{"compound": "GeO2", "space_group": "Pa-3", "method": "DFT-r2SCAN", "formation energy per atom [eV atom⁻¹]": -1.58, "observed": "GeO2 (phase not stated): formation enthalpy = -580 kJ/mol, or -2.004 eV/atom (298 K)"}
{"compound": "hexagonal yttrium selenide fluoride (YSeF)", "space_group": "P-6m2", "method": "DFT-HSE06", "formation energy per atom [eV atom⁻¹]": -3.08}
{"compound": "monoclinic K4GeSi2Te6", "space_group": "C2", "method": "DFT-r2SCAN", "formation energy per atom [eV atom⁻¹]": -0.72}
{"compound": "tetragonal barium squarate (BaC4O4)", "space_group": "I4/mcm", "method": "DFT-HSE06", "formation energy per atom [eV atom⁻¹]": -1.22}
{"compound": "orthorhombic Na2In", "space_group": "Cmcm", "method": "r²SCAN+rVV10", "formation energy per atom [eV atom⁻¹]": -0.16}
{"compound": "LiZrTeSe", "space_group": "P3m1", "method": "DFT-HSE06", "formation energy per atom [eV atom⁻¹]": -1.29}
{"compound": "LiBa2CuAs2", "space_group": "P-6m2", "method": "DFT-r2SCAN", "formation energy per atom [eV atom⁻¹]": -1.02}
{"compound": "rhombohedral SnSb2Te", "space_group": "R-3m", "method": "DFT-r2SCAN", "formation energy per atom [eV atom⁻¹]": -0.02}
{"compound": "KLiBe2F6", "space_group": "I-42d", "method": "r²SCAN+rVV10", "formation energy per atom [eV atom⁻¹]": -3.40}
{"compound": "trigonal KLiHg2As2", "space_group": "P-3m1", "method": "DFT-r2SCAN", "formation energy per atom [eV atom⁻¹]": -0.39}
{"compound": "monoclinic PbSnW2O8", "space_group": "C2", "method": "r²SCAN+rVV10", "formation energy per atom [eV atom⁻¹]": -2.05}
{"compound": "tetragonal RbPt4Si4", "space_group": "I4/m", "method": "r²SCAN+rVV10", "formation energy per atom [eV atom⁻¹]": -0.70}
{"compound": "orthorhombic MgBe2Br6", "space_group": "Pmm2", "method": "rev-vdW-DF2", "formation energy per atom [eV atom⁻¹]": -1.14}
{"compound": "orthorhombic MoSb2O6", "space_group": "Fmm2", "method": "r²SCAN+rVV10", "formation energy per atom [eV atom⁻¹]": -1.76}
{"compound": "monoclinic La2FeVO6", "space_group": "P2_1/c", "method": "r²SCAN+U", "formation energy per atom [eV atom⁻¹]": -3.05}
{"compound": "Sr4InGe3", "space_group": "Imm2", "method": "DFT-r2SCAN", "formation energy per atom [eV atom⁻¹]": -0.66}